Simulation summary

Crystal, Space group, Functional, Formation energy [eV per atom]
V6InAl, Pm-3, DFT (r2SCAN), -0.07